Calculated properties

[DFT (LDA)] Ga₂SeS (space group No. 160), sheet, layer number N = 1: theoretical electronic band gap = 2.1 eV
[DFT (LDA)] TiS, (10-10) film, about 8 Å thick, with Te for the outermost S: theoretical electronic band gap = 0.0 eV
[PET-MAD-S 1.6 (machine-learned potential)] NbWSe4 (space group C2/m) (remark: doubtful: it includes the strain energy of another functional's geometry): formation energy = -0.8 eV/atom
[DFT (PBE)] CuPt-ordered GaAlAs2 (space group R3m), (11-20) surface, 4.0 Å film: valence band maximum below the vacuum level = 5.3 eV
[DFT (r2SCAN)] Al₅PAs₃Sb (space group No. 44), (0 1 0) face, 8.2 Å thick layer: theoretical minimum direct energy gap = 1.462 eV
[DFT (PBE)] MoWO₆ (space group No. 99), v_Mo[0], 32-atom supercell, referenced to the pure elements: formation energy = 15.4 eV
[PBE+D3(BJ)] WMoS₂Te₂ (space group No. 187), Mo_W[0], periodic cell with 24 atoms: mean radial displacement of the defect's first coordination shell (positive outward) = 0.003 Å, displacement d_max of the most displaced host atom = 0.008 Å
[DFT (r2SCAN)] LuS (space group No. 194), (101̄0) face, 18.8 Å thick layer: E_surf = 1.0 J/m²
[HSE06@PBE] LaTaO4 (space group P2/c), (010) surface, 11.3 Å film: theoretical minimum direct energy gap = 6.077 eV
[HSE06@PBE] K₄HfCS₆ (space group No. 44), (0 1 0) face, 17.0 Å thick layer: theoretical minimum direct energy gap = 2.826 eV
[PET-OMAD-S (machine-learned potential)] ZrWC₂ (space group No. 187), (112̄0) face, 9.1 Å thick layer: E_surf = 2.7 J/m²
[DFT (PBE)] AgCuAl₂ (space group No. 8), (0 1 0) face, 5.9 Å thick layer: theoretical electronic band gap = 0.0 eV